{"formula": "4H-SiC", "sg": "P6_3mc, hexagonal", "case": "molybdenum in an interstitial position (Mo_i), polytype 4H, charge state 0, defect conc. 1E20/cm³, directional avg.", "xc": "PBEsol (partly with r2SCAN force constants) + T-matrix and Boltzmann transport", "remark": "the same calculation in r2SCAN missed its lab check; from a small supercell, whose images affect the defect strongly; the force constants are rough", "lattice thermal conductivity at 300 K (with only the defect's force-constant change, as if it had no mass) [W/(m K)]": 241}
{"formula": "clean TiN(100)", "case": "inhibitor layer of 1-octanethiol (bound by OctSH → C8H17S* + ½ H2), surface cell area 1.78 nm², 0.6 molecules nm⁻²", "xc": "r2SCAN+rVV10", "mean length of the S-Ti bonds to the surface [Å]": 2.68, "mean Bader charge of a molecule's largest adsorbed fragment [e]": -0.69, "change in the cell's dipole moment from the uninhibited surface (positive if its positive end points outward) [e Å]": -0.16}
{"formula": "RuAl", "sg": "Pm-3m", "case": "free-standing 1.2 nm diameter [110] nanowire, 36 atoms per repeat, as Al18Ru18, 300 K, current along the wire", "xc": "RPBE on rescaled r2SCAN geometries", "remark": "not checked against measurements; functionals differ widely on its moments", "ballistic conductance [G₀]": 5.88, "ballistic conductance per cross-sectional area [×10¹⁵ S/m²]": 0.393, "ratio to the bulk's ballistic conductance per area": 0.296, "ratio to the bulk's conductivity (at the same constant relaxation time)": 0.0981, "share of the ballistic conductance in the majority spin channel [%]": 51}
{"formula": "Ru(0001), with a quarter layer of O in hcp hollows (2×2)", "case": "surface Ru atom (bonded to O and 9 Ru, and to 2 O of the adsorbate; 1.0 Å below the adsorbate-free surface's top heavy atom) beside reacted RuO4 (split into O2Ru (on Ru) and 2 × O (on Ru)), coverage 0.99 per nm²", "xc": "RPBE ΔSCF on r2SCAN+rVV10 geometries", "remark": "its lab check passed, but had no case like this; other products may be lower", "core-level Ru 3d5/2 binding energy (from the Fermi level, calibrated to one measured line) [eV]": 280.56, "core-level Ru 3d5/2 binding-energy shift (relative to the substrate's own line) [eV]": 0.56}
{"formula": "pristine Mo(110)", "case": "Mo(CO)6 adsorbed on a full inhibitor layer of methanethiol (bound by MeSH → CH3S* + ½ H2; 7.8 per nm²), less one molecule per cell,, at a gas pressure of 10 Pa, in a 1.54 nm² simulation cell", "xc": "transition-state theory on r2SCAN+rVV10", "remark": "not checked against measurements; with estimated vibrations", "log10 of the equilibrium fractional coverage by the intact molecule, ignoring reactions (250 °C)": -8.7}
{"formula": "Si(111):H with one H on every top-layer Si atom, after uptake of 5.2 HCl per nm²", "case": "cell area 1.15 nm²", "xc": "r2SCAN+rVV10", "remark": "a rebuilt layer, which a real surface needn't reach", "mean Bader charge (added H bonded to 1 Si) [e]": -0.66, "mean H-Si bond length (added H bonded to 1 Si) [Å]": 1.484}
{"formula": "a-InGaZnO4 obtained at a quenching rate of 3 K ps⁻¹", "case": "O atom (bonded to 1 In, 1 Ga and 2 Zn; 2.82 Å from the defect) at an O vacancy (charge 0; the missing O was bonded to 2 Ga and 1 Zn; nearest metals Ga at 1.4 Å, Zn at 1.4 Å, Ga at 2.1 Å, Zn at 3.5 Å and Zn at 3.6 Å)", "xc": "DFT (r2SCAN)", "remark": "such values missed their lab check; a learned potential made the glass; the sign means little, as η is near 1", "quadrupole coupling C_Q of ¹⁷O [MHz]": 1.82, "field-gradient asymmetry η": 0.92}
{"formula": "P4mm KNbO3(001) slab between two SrO-terminated SrIrO3(001) electrodes held at the same potential", "case": "thickness 17 cation planes, terminated by NbO2, SrIrO3 in the cubic perovskite structure strained to match the ferroelectric, abrupt junctions, single-domain state", "xc": "spin-polarized r2SCAN+rVV10 on geometries relaxed without spin", "remark": "the same calculation in r2SCAN+rVV10 missed its lab check; sensitive to the k-mesh; carriers spilled into the film in r2SCAN+rVV10, so barriers and fields reflect a pinned band edge, not the interface; includes any change in the interface's bonding", "change in the electron barrier on polarization switching (pointing away from the electrode minus toward it) [eV]": 0.58}
{"formula": "gaseous SiI", "xc": "ωB97M-V//PBE0-D3(BJ)", "ground-state spin multiplicity": 2}
{"formula": "one adsorbed Ni atom on an Co(0001) substrate", "xc": "transition-state theory on RPBE", "remark": "the same calculation in r2SCAN+rVV10 missed its lab check on barriers", "rate per path of hopping in the easiest direction (25 °C) [s⁻¹]": 1e+10, "rate per path of hopping in the easiest direction (100 °C) [s⁻¹]": 3.2e+10, "rate per path of hopping in the easiest direction (250 °C) [s⁻¹]": 1.1e+11}
{"formula": "α-Al2O3", "sg": "R-3c, rhombohedral", "case": "fluorine in an interstitial position (F_i), chemical potentials referenced to the elemental phases", "xc": "r2SCAN with HSE06 band edges", "remark": "a lower state may be missing; not checked against measurements", "formation energy with Fermi level in mid gap [eV]": 1.28, "most stable charge with Fermi level in mid gap [e]": -1}
{"formula": "pristine Cu(111)", "case": "bis(cyclopentadienyl)dimethylhafnium adsorbed, supercell area of 0.88 nm²", "xc": "r2SCAN+rVV10", "molecular adsorption energy (negative if bound) [eV]": -0.93}